First-principles data

With r²SCAN, we obtain for orthorhombic Lu3Tl5 [Cmcm, No. 63] an interband ε_2 at 3 eV of 13 and an interband ε_2 at 5 eV of 6.6.
With r²SCAN, we obtain for cubic AuInGa [F-43m, No. 216] an interband ε_2 at 0.5 eV of 59, an interband ε_2 at 0.75 eV of 38, an interband ε_2 at 1 eV of 32, an interband ε_2 at 1.25 eV of 24, an interband ε_2 at 1.5 eV of 19 and an interband ε_2 at 2 eV of 33.
Calculations on tetragonal YScRh2 [P4/mmm, No. 123] with r²SCAN yield an interband ε_2 at 3 eV of 7.5 and an interband ε_2 at 5 eV of 11.
With r²SCAN, we obtain for tetragonal LaRhAu2 [I4/mmm, No. 139] an interband ε_2 at 0.5 eV of 9.1, an interband ε_2 at 0.75 eV of 19, an interband ε_2 at 1 eV of 17, an interband ε_2 at 1.25 eV of 19, an interband ε_2 at 1.5 eV of 23 and an interband ε_2 at 2 eV of 29.
With r²SCAN, we obtain for cubic VCrZn4 [F-43m, No. 216] an interband ε_2 at 0.5 eV of 14, an interband ε_2 at 0.75 eV of 9.1, an interband ε_2 at 1 eV of 13, an interband ε_2 at 1.25 eV of 11, an interband ε_2 at 1.5 eV of 14 and an interband ε_2 at 2 eV of 25.
Calculations on LaMg5 [Cmmm] with r²SCAN yield an interband ε_2 at 0.5 eV of 51, an interband ε_2 at 0.75 eV of 51, an interband ε_2 at 1 eV of 47, an interband ε_2 at 1.25 eV of 34, an interband ε_2 at 1.5 eV of 28 and an interband ε_2 at 2 eV of 21.
Calculations on HfTi3Bi2As2 [P3m1] with r²SCAN yield an interband ε_2 at 0.5 eV of 58, an interband ε_2 at 0.75 eV of 43, an interband ε_2 at 1 eV of 33, an interband ε_2 at 1.25 eV of 23, an interband ε_2 at 1.5 eV of 19 and an interband ε_2 at 2 eV of 17.
Calculations on monoclinic Zr6P2S [C2/m, No. 12] with r²SCAN yield an interband ε_2 at 0.5 eV of 49, an interband ε_2 at 0.75 eV of 39, an interband ε_2 at 1 eV of 37, an interband ε_2 at 1.25 eV of 34, an interband ε_2 at 1.5 eV of 27 and an interband ε_2 at 2 eV of 19.
With r²SCAN, we obtain for tetragonal Sr2Rh4Sn3Sb [P-4m2, No. 115] an interband ε_2 at 3 eV of 7.3 and an interband ε_2 at 5 eV of 6.1.
Calculations on orthorhombic Pt6Zn5Al [Immm, No. 71] with r²SCAN yield an interband ε_2 at 3 eV of 10 and an interband ε_2 at 5 eV of 6.1.
Calculations on rhombohedral Ca3Mg2Ni7 [R-3m, No. 166] with r²SCAN yield an interband ε_2 at 0.5 eV of 80, an interband ε_2 at 0.75 eV of 54, an interband ε_2 at 1 eV of 52, an interband ε_2 at 1.25 eV of 32, an interband ε_2 at 1.5 eV of 23 and an interband ε_2 at 2 eV of 15.
Calculations on Ba2InReO6 [Fm-3m] with r²SCAN yield an interband ε_2 at 3 eV of 0.18 and an interband ε_2 at 5 eV of 3.5.
With r²SCAN, we obtain for La3Zn2Ge4 [C2/m] an interband ε_2 at 3 eV of 14 and an interband ε_2 at 5 eV of 8.0.
Calculations on rhombohedral Sr3Mg2Ag7 [R-3m, No. 166] with r²SCAN yield an interband ε_2 at 0.5 eV of 152, an interband ε_2 at 0.75 eV of 78, an interband ε_2 at 1 eV of 37, an interband ε_2 at 1.25 eV of 18, an interband ε_2 at 1.5 eV of 11 and an interband ε_2 at 2 eV of 6.0.
Calculations on rhombohedral YRuPd2Ga4 [R-3m, No. 166] with r²SCAN yield an interband ε_2 at 3 eV of 14 and an interband ε_2 at 5 eV of 8.7.
Calculations on orthorhombic RhGa2Sn [Cmcm, No. 63] with r²SCAN yield an interband ε_2 at 3 eV of 18 and an interband ε_2 at 5 eV of 11.
With r²SCAN, we obtain for monoclinic Pd8Zn2Bi [C2/m, No. 12] an interband ε_2 at 0.5 eV of 93, an interband ε_2 at 0.75 eV of 61, an interband ε_2 at 1 eV of 40, an interband ε_2 at 1.25 eV of 30, an interband ε_2 at 1.5 eV of 26 and an interband ε_2 at 2 eV of 19.
Calculations on tetragonal CaNiGe [P4/nmm, No. 129] with r²SCAN yield an interband ε_2 at 0.5 eV of 59, an interband ε_2 at 0.75 eV of 21, an interband ε_2 at 1 eV of 7.0, an interband ε_2 at 1.25 eV of 7.6, an interband ε_2 at 1.5 eV of 12 and an interband ε_2 at 2 eV of 13.
With r²SCAN, we obtain for Sr3Cu4Sn4 [I-43m] an interband ε_2 at 3 eV of 9.5 and an interband ε_2 at 5 eV of 5.3.
With r²SCAN, we obtain for tetragonal YNb2Ru2 [I4/mmm, No. 139] an interband ε_2 at 3 eV of 22 and an interband ε_2 at 5 eV of 15.
With r²SCAN, we obtain for cubic SrMgPt4 [F-43m, No. 216] an interband ε_2 at 3 eV of 9.9 and an interband ε_2 at 5 eV of 5.3.
Calculations on tetragonal Y2AlGe2 [P4/mbm, No. 127] with r²SCAN yield an interband ε_2 at 3 eV of 22 and an interband ε_2 at 5 eV of 8.3.
With r²SCAN, we obtain for cubic ZrIr2Zn [Fm-3m, No. 225] an interband ε_2 at 3 eV of 17 and an interband ε_2 at 5 eV of 14.
With r²SCAN, we obtain for monoclinic Y6SbP2S3 [C2/m, No. 12] an interband ε_2 at 3 eV of 6.2 and an interband ε_2 at 5 eV of 7.1.
Calculations on La2MnAgC [P4/mmm] with r²SCAN yield an interband ε_2 at 3 eV of 9.3 and an interband ε_2 at 5 eV of 7.2.
Calculations on Hf2Pd9Te [P4/mmm] with r²SCAN yield an interband ε_2 at 0.5 eV of 25, an interband ε_2 at 0.75 eV of 24, an interband ε_2 at 1 eV of 19, an interband ε_2 at 1.25 eV of 20, an interband ε_2 at 1.5 eV of 22 and an interband ε_2 at 2 eV of 26.
With r²SCAN, we obtain for rhombohedral Nb2InC [R-3m, No. 166] an interband ε_2 at 0.5 eV of 48, an interband ε_2 at 0.75 eV of 38, an interband ε_2 at 1 eV of 35, an interband ε_2 at 1.25 eV of 23, an interband ε_2 at 1.5 eV of 20 and an interband ε_2 at 2 eV of 16.
With r²SCAN, we obtain for orthorhombic CrNiIr2 [Pmmm, No. 47] an interband ε_2 at 0.5 eV of 144, an interband ε_2 at 0.75 eV of 93, an interband ε_2 at 1 eV of 68, an interband ε_2 at 1.25 eV of 56, an interband ε_2 at 1.5 eV of 46 and an interband ε_2 at 2 eV of 34.
Calculations on tetragonal AgAu5Al [P4/mmm, No. 123] with r²SCAN yield an interband ε_2 at 0.5 eV of 101, an interband ε_2 at 0.75 eV of 53, an interband ε_2 at 1 eV of 30, an interband ε_2 at 1.25 eV of 20, an interband ε_2 at 1.5 eV of 17 and an interband ε_2 at 2 eV of 5.9.
With r²SCAN, we obtain for hexagonal Y3PdIn2Al3 [P-62m, No. 189] an interband ε_2 at 0.5 eV of 38, an interband ε_2 at 0.75 eV of 31, an interband ε_2 at 1 eV of 21, an interband ε_2 at 1.25 eV of 23, an interband ε_2 at 1.5 eV of 28 and an interband ε_2 at 2 eV of 19.
With r²SCAN, we obtain for Sc6AgAu5 [Cmmm] an interband ε_2 at 0.5 eV of 82, an interband ε_2 at 0.75 eV of 31, an interband ε_2 at 1 eV of 13, an interband ε_2 at 1.25 eV of 7.4, an interband ε_2 at 1.5 eV of 6.9 and an interband ε_2 at 2 eV of 5.6.
Calculations on Mg2Ag2Au3 [C2/m] with r²SCAN yield an interband ε_2 at 3 eV of 6.2 and an interband ε_2 at 5 eV of 3.7.